Computed values

Crystal, Symmetry, System, Theory, Remark, Result
LaAlGe, P63/mmc, -, vdW-DF3-opt2, -, N(E) within ~0.4 eV of E_F 0.425 states/eV per atom
AlPtRh2, #119, "Pb_{Al} defect, 1 in 8", r2SCAN, -, N(E) within ~0.4 eV of E_F 0.979 states/eV per atom
Ni2Ir, #139, "Pt_{Ir} defect, 20% Pt", OFR2, -, N(E) within ~0.4 eV of E_F 1.625 states/eV per atom; spin polarisation near the Fermi level -10.73 %
Ga2NiPd3La2, #156, "neutral Pd_{i} defect, 32-atom cell", HSE06, doubtful: a label or description may not fit the structure that was computed, N(E) within ~0.4 eV of E_F 0.470 states/eV per atom
MoAlZrN3, #107, "S_{N} defect (next to 4 Al, 1 Mo and 1 Zr), 6.67% S", rev-vdW-DF2, -, N(E) within ~0.4 eV of E_F 0.387 states/eV per atom
MgNiZn11, P-1, "Co substituting for Zn (next to 10 Zn), 1 in 22", HSE06, -, N(E) within ~0.4 eV of E_F 0.235 states/eV per atom
Ag3Au12Cr, #123, -, mBEEF, -, N(E) within ~0.4 eV of E_F 0.321 states/eV per atom; spin polarisation near the Fermi level 6.34 %; max. atomic spin moment m_s 3.925 μB
AlAu2Mn, #194, "neutral O_{i} defect, 32-atom cell", SOGGA, -, N(E) within ~0.4 eV of E_F 0.344 states/eV per atom; spin polarisation near the Fermi level -8.45 %; max. atomic spin moment m_s 4.009 μB
PdNi15Zr8Sb8, #156, -, HSE06, -, N(E) within ~0.4 eV of E_F 0.447 states/eV per atom
Hf8C4N3, #12, "neutral N_{C} defect (site 2 of 3), 30-atom cell", PBEsol, -, N(E) within ~0.4 eV of E_F 0.231 states/eV per atom
Mo2W4NbTa, #115, "neutral B_{i} defect, 32-atom cell", r2SCAN, -, N(E) within ~0.4 eV of E_F 0.426 states/eV per atom
Ba6Ga2O, P21/c, -, HSE06, -, N(E) within ~0.4 eV of E_F 0.768 states/eV per atom